Computed values

Ga2AlAsSb2 (I-4m2)
functional: PBEsol
remark: doubtful: the k-mesh, or the interpolation on it, may be too coarse
density of states within about 0.2 eV of the Fermi energy: 0.367 states/eV per atom

TaNb2WC2 (P3m1), 20% unlike-species pairs, P3m1 ordering
functional: PET-OMAD-S (machine-learned potential)
relative energy taking the P3m1 atomic ordering with 40% unlike-species pairs as zero: 1.119 meV per atom

cuprite (Cu2O)
functional: PBEsol
calculated energy band gap: 0.52 eV
measured: band gap 2.17 eV (300 K, direct)

ZnCd2F2Br4 (P4/mmm)
functional: PBEsol
E_f: -1.25 eV per atom

SnSe2, isolated sheet, both in-plane lattice constants changed by +2%
functional: SevenNet-0 (machine-learned potential)
energy relative to the unstrained structure: 5.669 meV per atom
mean in-plane 2D stress (positive = tensile): 1.002 N/m

InScO3 (R3c)
functional: MACE-MPA-0 (machine-learned potential)
volume per atom: 12.6 Å³/atom

Ta5Al2C3 (R-3m), 16 GPa
functional: PBE
cell length a: 3.036 Å
c-axis length: 48.69 Å
D_calc: 12.75 g/cm³
mean nearest-neighbour distance: 2.282 Å
shortest C–X distance (X in the first shell): 2.149 Å
longest center-to-vertex distance in the C coordination polyhedron: 2.185 Å

In2Ag3Sn2 (C2/m)
functional: PET-OMat-S (machine-learned potential)
remark: doubtful
E_f: 0.02 eV per atom